DFT results

Crystal; Symmetry; Case; Functional; Remark; Result
Pd2PbBi; Cm; (001) surface, ending in Pb over Pd; r2SCAN; -; work function 3.94 eV
(010) wolframite-type MoMgO4 surface; -; outermost layer 2 O, subsurface Mg, from the bulk band edges; HSE06; -; electron affinity 3.88 eV
stillwellite-type BaBPO5; -; boron self-interstitial; r2SCAN with HSE06 band edges; -; "unpaired electrons (charge +3) 0.00; unpaired electrons (charge +1) 0.00; unpaired electrons (charge 0) 1; unpaired electrons (charge -2) 1; unpaired electrons (charge -3) 0.00"
PdGdP; P63/mmc; -; r2SCAN; -; "site moments (Gd) 7.06 μB; site moments (Pd) -0.04 μB; site moments (P) -0.06 μB"
kesterite ZnCu2GeS4; -; iron on the zinc site; r2SCAN with HSE06 band edges; -; "unpaired electrons (charge +1) 5; unpaired electrons (charge 0) 4; unpaired electrons (charge -1) 3"
VBa2N3; Cmce; silicon on the nitrogen site, Wyckoff position 8f (0, 0.1, 0.37); HSE06; -; "transition level above valence band (+3/+2) 0.28 eV; transition level below conduction band (+3/+2) 2.13 eV; transition level above valence band (+2/+1) 0.72 eV; transition level below conduction band (+2/+1) 1.68 eV; transition level above valence band (+1/0) 0.94 eV; transition level below conduction band (+1/0) 1.46 eV"
ZnO; -; indium on the zinc site complexed with an oxygen vacancy; PBE0; -; transition level above valence band (+3/+1) 1.07 eV
(100) Al3Co2La3 surface; C2/m; outermost layer LaAl, subsurface Al; r2SCAN; -; work function 3.03 eV
β-BeO; -; carbon on the oxygen site, under the most favorable growth conditions for the defect; r2SCAN with HSE06 band edges; -; "formation energy with Fermi level at valence band top (charge +3) -0.68 eV; formation energy with Fermi level at valence band top (charge +1) 2.22 eV; formation energy with Fermi level at valence band top (charge 0) 5.00 eV; formation energy with Fermi level at valence band top (charge -1) 9.37 eV; formation energy with Fermi level at valence band top (charge -2) 14.41 eV"
MoO3; P63/m; niobium on the molybdenum site; r2SCAN with HSE06 band edges; -; "unpaired electrons (charge +2) 1; unpaired electrons (charge +1) 0.00; unpaired electrons (charge 0) 1; unpaired electrons (charge -1) 0.00"
Ga2Sr3P4; C2/c; silicon on the gallium site; r2SCAN with HSE06 band edges; -; "transition level above valence band (+1/0) 1.55 eV; transition level below conduction band (+1/0) 0.22 eV; transition level above valence band (0/-1) 1.59 eV; transition level below conduction band (0/-1) 0.19 eV"
BiSF; Pnma; -; r2SCAN+rVV10; -; "exfoliation energy 43.0 meV/Å²; exfoliation energy 188 meV/atom; exfoliation energy without relaxing the layer 58.8 meV/Å²"
In3GaP4; P-43m; (210) surface, ending in half a plane of InGa over P, from the bulk band edges; HSE06; -; electron affinity 3.81 eV
C10H14Cl2N4O7P2; C2/c; carbon vacancy, Wyckoff position 8f (0.12, 0.17, 0.4); r2SCAN+rVV10 with HSE06 band edges; further charges may be stable; "unpaired electrons (charge +2) 0.00; unpaired electrons (charge 0) 0.00; unpaired electrons (charge -1) 1"
GeNb2Te4; P21/c; germanium vacancy, under the most favorable growth conditions for the defect; r2SCAN+rVV10 with HSE06 band edges; further charges may be stable; "formation energy with Fermi level at valence band top (charge -1) 1.15 eV; formation energy with Fermi level at valence band top (charge -2) 1.41 eV"
Mn2Se3S; Pm; -; r2SCAN+rVV10; -; "nearest neighbours (Mn–S) 2.35 Å; nearest neighbours (Mn–Se) 2.47 Å"
(001) NbCoO4 surface; C2/m; outermost layer 2 O, subsurface Co, from the bulk band edges; HSE06; -; electron affinity 4.68 eV
(001) CuNi3 surface; C2/m; outermost layer half a plane of Cu, subsurface Ni; r2SCAN; -; outer atoms move out from slab middle (Cu) -0.08 Å
(10-10) trigonal Cr2S3 surface; -; outermost layer Cr3S4, subsurface Cr2S4, from the bulk band edges; HSE06; -; ionization potential 6.46 eV
W0.949Hf0.051S2; R3m; random solid solution; r2SCAN+rVV10; The semilocal gap was 0.12 eV narrower at other k-points than at the end members' valleys, so the gap is too wide by about that; "mean nearest neighbour distances (W–S) 2.41 Å; mean nearest neighbour distances (Hf–S) 2.50 Å"
(0001) MoWS4 surface; P-6m2; outermost layer S, subsurface Mo, from the bulk band edges; r2SCAN+rVV10; -; electron affinity 4.40 eV
(001) Ir5Co4 surface; Immm; outermost layer 3 Ir, subsurface Co2Ir and, on the other side, outermost layer Co2Ir, subsurface Co2Ir; r2SCAN; -; "mean surface energy 2.69 J/m²; mean tensile surface stress averaged over directions 2.7 N/m"
(201) brannerite-type V2ZnO6 surface; C2/m; outermost layer O, subsurface O; r2SCAN; -; "filled surface states above valence top 0.17 eV; tensile surface stress averaged over directions 0.8 N/m"
BeZn3S4; I-42m; zinc vacancy, Wyckoff position 2a (0, 0, 0); r2SCAN with HSE06 band edges; -; "zero phonon line (electron capture at charge -1) 2.58 eV; relaxation energy (electron capture at charge -1) 0.40 eV; mean phonon energy (electron capture at charge -1) 41 meV; lower bound on the Huang Rhys factor (electron capture at charge -1) 9.7; classical barrier to nonradiative capture (electron capture at charge -1) 3.01 eV; emission peak if radiative (electron capture at charge -1) 2.19 eV"
(001) Cu3AsSeS3 surface; Cm; outermost layer half a plane of SeS, subsurface 2 Cu; r2SCAN; -; work function 5.54 eV
Cr2NiS4; C2/m; neutral sulfur vacancy, 4i site at (0.37, 0, 0.02), S-rich conditions; r2SCAN; -; defect formation energy 2.74 eV
(10-11) Al4NiYGe2 surface; R-3m; outermost layer half a plane of Y, subsurface Al; r2SCAN; -; outer atoms move out from slab middle (Y) -0.20 Å
(110) AlInCu2Te4 surface; I-4; outermost layer Te, subsurface CuAl, from the bulk band edges; HSE06; -; ionization potential 5.33 eV
MgSr2BaSi2O8; P-3m1; strontium vacancy; r2SCAN with HSE06 band edges; further charges may be stable; "unpaired electrons (charge -1) 1; unpaired electrons (charge -2) 0.00"
cassiterite (SnO2); -; antimony on the tin site complexed with a tin vacancy; r2SCAN; "the host may rearrange around Sb_Sn–v_Sn(0); Sb_Sn–v_Sn can rearrange into a lower defect"; metastable transition level above valence band (0/-1) 1.03 eV
(01-12) NASICON-type SrMo2P3O12 surface; -; outermost layer half a plane of Sr, subsurface O; r2SCAN; -; moment within spheres of topmost atoms (Mo) 1.33 μB
BeLiN; P21/c; lithium on the beryllium site; DD-RSH-CAM; -; "transition level above valence band (+1/0) 0.96 eV; transition level below conduction band (+1/0) 4.00 eV; transition level above valence band (0/-1) 1.59 eV; transition level below conduction band (0/-1) 3.37 eV"